DFT results

Within hybrid DFT (HSE06), a Si vacancy near the interface of a HfO2/SiO2 stack on Si(110) (0.6 Å into the Si from interface 4, the lower (110) face of Si against SiO2, at a site bonded to 1 O + 3 Si, Fermi level at the VBM of Si, against Si) (remark: one site in one model; includes a wider rearrangement of the stack; not checked against measurements) is found to have a formation energy, charge state -1 of 4.48 eV. Al(CH3)2 adsorbed on the CH2CHCH2-precovered (2.9 nm⁻²), Al/Ir-terminated IrAl(110) surface (slab cell with a surface area of 1.02 nm²) was studied in RPBE//rev-vdW-DF2 (remark: the same calculation in rev-vdW-DF2 missed its lab check on clean surfaces), where its formation energy relative to Al(s), CH4(g) and H2(g) equals 0.59 eV and its change in adsorption energy relative to the clean surface (positive = weaker binding) equals 0.33 eV. atomic Ru adsorbed on Al/Ru-terminated RuAl(110) was studied in rev-vdW-DF2 (remark: this method missed its lab check), where its formation energy with respect to Ru(s) equals 1.53 eV. Within r2SCAN+rVV10//rev-vdW-DF2, CCO adsorbed on Rh(100) (remark: the same calculation in rev-vdW-DF2 missed its lab check) is found to have a formation energy E_f with respect to gaseous CH4, H2O and H2 of 2.63 eV. Within r2SCAN+rVV10//rev-vdW-DF2, CHOH adsorbed on Ir(211) precovered with 1.6 hfac per nm² (1.82 nm² cell, hfac: hexafluoroacetylacetonate) (remark: the same calculation in rev-vdW-DF2 missed its lab check on clean surfaces) is found to have a formation energy E_f with respect to gaseous CH4, H2O and H2 of 0.40 eV. Al(C2H5)3Cl adsorbed on the Al/Cu-terminated (001) surface of η2-CuAl, indexed with b < c < a was studied in optB88-vdW//rev-vdW-DF2 (remark: the same calculation in rev-vdW-DF2 missed its lab check), where its ΔE_form (ref. Al(s), CH4(g), HCl(g), H2(g)) equals 0.86 eV. Ni(tmeda)Cl adsorbed on Al-terminated Ni2Al3(10-11) (tmeda: tetramethylethylenediamine) was studied in RPBE//rev-vdW-DF2 (remark: the same calculation in rev-vdW-DF2 missed its lab check), where its formation energy referenced to solid Ni and gas-phase CH4, NH3, HCl and H2 equals 4.70 eV. Within optB88-vdW//rev-vdW-DF2, RhF2 adsorbed on the Cl-precovered (3.0 nm⁻²), Al/Rh-terminated RhAl(110) surface (slab cell with a surface area of 1.01 nm²) (remark: the same calculation in rev-vdW-DF2 missed its lab check on clean surfaces) is found to have a formation energy relative to Rh(s), HF(g) and H2(g) of -0.61 eV and a change in adsorption energy relative to the clean surface (positive = weaker binding) of -0.05 eV.